DFT results

Q: What does AM05 give for the (100) facet of orthorhombic BiSb<sub>3</sub>Te<sub>6</sub> [No. 44] (8.7 Å film)?
A: The electron work function is 4.3 eV.